First-principles data

formula  symmetry  functional  incompressibility [GPa]
K2MoO2F4  Cm  r²SCAN+rVV10  37
Ti3Mg4O10  P-1  r²SCAN  171
Sn15Al3NaK2  P1  r²SCAN+rVV10  41
Ti2Ni3Li4O9  C2/m  r²SCAN  161
TaVC2  R-3m  r²SCAN  291
SrGeN2  P21/c  r²SCAN  99
PKU-5 (Al4B6O15)  -  r²SCAN  113
CrHf2Ge2TaN8  P2221  r²SCAN  235
BaCaV2O7  Pnma  r²SCAN+rVV10  59
U8VMo2Tc  Pmmm  r²SCAN+rVV10  196
K2Na2Ca2Hg2BiSbAs2  Pmn21  r²SCAN  31
Ga2LiGe2  I-42d  r²SCAN  58
Cs3Cu5O4  C2/m  PBEsol  22
CdZn2TeIBr3  C2221  r²SCAN  11
ordered Ga0.5Al0.5Bi  I-42d  LDA  46
Ti6Ta5NbN14  P1  r²SCAN  280
Ba4SrFeOs2O12  C2/m  r²SCAN+U  90
ReTeSe  F-43m  r²SCAN+rVV10  86
Zr3B4S  R-3m  r²SCAN  205
GaIn3Ba2P4  P3m1  r²SCAN+rVV10  57
ZrMnB4  P6/mmm  r²SCAN  222
SnGe2Te3  P3m1  r²SCAN+rVV10  37
SnIn3MgP5  Cm  r²SCAN+rVV10  67
KYCu2P2  P-3m1  r²SCAN+rVV10  66